| formula | symmetry | case | functional | remark | result |
|---|---|---|---|---|---|
| PbF2 | Fm-3m | - | optPBE-vdW | - | highest Γ-point phonon frequency of the simulation cell 319.8 cm⁻¹ |
| FePd2Pt | P4/mmm | - | SevenNet-l3i5 (machine-learned potential) | - | highest Γ-point phonon frequency of the simulation cell 236.0 cm⁻¹; E_mix (ref. FePt₃ and FePd₃, both Pm3̄m) -4.106 meV/atom |
| HgBiSb | P3m1 | - | MACE-MPA-0 (machine-learned potential) | doubtful: it relaxed to a cell whose proportions differ from the given one's by over 8% | highest Γ-point phonon frequency of the simulation cell 121.8 cm⁻¹ |
| LaYPd₂O₅ | Pm | - | r²SCAN+D3(BJ)-ATM | - | highest Γ-point phonon frequency of the simulation cell 608.4 cm⁻¹; E_mix (ref. La₂Pd₂O₅ and Y₂Pd₂O₅, both P42/m) 9.407 meV/atom |
| Hf4CoMg | P4/mmm | - | PET-OMat-S (machine-learned potential) | - | highest Γ-point phonon frequency of the simulation cell 228.1 cm⁻¹ |
| delafossite YCuO2 | R-3m | - | AM05 | - | highest Γ-point phonon frequency of the simulation cell 665.6 cm⁻¹ |
| BaCrSO | P2₁/m | - | CHGNet 0.3.0 (machine-learned potential) | - | highest Γ-point phonon frequency of the simulation cell 451.1 cm⁻¹ |
| tantala (Ta₂O₅) | Pmmn | +4.5% biaxial strain in the (001) plane, other dimensions held | DFT-r2SCAN | - | highest Γ-point phonon frequency of the simulation cell 832.1 cm⁻¹; E_strain 89.61 meV/atom; half-trace of the in-plane stress tensor (compression negative) 20.75 GPa |
| RbKCd₂Cl₄Br₂ | I4/mmm | - | DFT-HSE06 | - | highest Γ-point phonon frequency of the simulation cell 266.3 cm⁻¹ |
| FeGa2S4 | C2/m | - | r²SCAN+rVV10 | doubtful: a missing or small moment may come from starting with too little spin, or none | highest Γ-point phonon frequency of the simulation cell 452.6 cm⁻¹ |
| Sn2Cu | I4/mcm | - | PET-OMat-S (machine-learned potential) | - | highest Γ-point phonon frequency of the simulation cell 140.4 cm⁻¹ |
| Mg₂NbN₃ | Cmcm | - | DFT-PBEsol | - | highest Γ-point phonon frequency of the simulation cell 797.7 cm⁻¹ |
| ZnPbBr4 | P2/m | - | DFT (LDA) | - | highest Γ-point phonon frequency of the simulation cell 182.5 cm⁻¹ |
| Ba₂AgAuO₄ | C2/m | - | DFT-r2SCAN | - | highest Γ-point phonon frequency of the simulation cell 549.7 cm⁻¹ |
| Ag₂NiSnS₄ | Fmm2 | - | PET-OMat-S (machine-learned potential) | - | highest Γ-point phonon frequency of the simulation cell 288.5 cm⁻¹ |
| In₂Al₂Te₃S₃ | Cm | - | rVV10 | - | highest Γ-point phonon frequency of the simulation cell 403.9 cm⁻¹ |
| Al4Sb3P | P-43m | - | DFT-PBEsol | - | highest Γ-point phonon frequency of the simulation cell 362.9 cm⁻¹ |
| BiPTe₂IBr | Pm | - | HSE06+D3(BJ) | - | highest Γ-point phonon frequency of the simulation cell 315.6 cm⁻¹; E_mix (ref. BiPTe₂I₂ and BiPTe₂Br₂, both Pm) 2.291 meV/atom |
| Cd₂SeTe | P4̄m2 | - | r²SCAN+D3(BJ)-ATM | - | highest Γ-point phonon frequency of the simulation cell 176.0 cm⁻¹ |
| Sn₂SeS | Pmc2₁ | - | rev-vdW-DF2 | - | highest Γ-point phonon frequency of the simulation cell 246.4 cm⁻¹ |
| iron tetrafluoride (FeF₄) | Cmmm | +0.75% uniaxial strain along [100] | rVV10 | not the ground state | highest Γ-point phonon frequency of the simulation cell 749.0 cm⁻¹; largest local magnetic moment (spin contribution) 3.012 μB; E_strain 0.054 meV/atom; axial stress under uniaxial loading (tensile positive) -0.046 GPa |
| GaAl₃PNAs₂ | Cm | - | DFT-PBEsol | - | highest Γ-point phonon frequency of the simulation cell 536.7 cm⁻¹; E_mix (ref. GaAl₃N₂As₂ and GaAl₃P₂As₂, both Cmm2) 24.91 meV/atom |
| RbAuC₂ | P4₂/mmc | - | PET-OMat-S (machine-learned potential) | - | highest Γ-point phonon frequency of the simulation cell 1991 cm⁻¹ |
| Rb₂NaInCl₄ | P2/m | - | PET-MAD-S 1.6 (machine-learned potential) | - | highest Γ-point phonon frequency of the simulation cell 167.8 cm⁻¹ |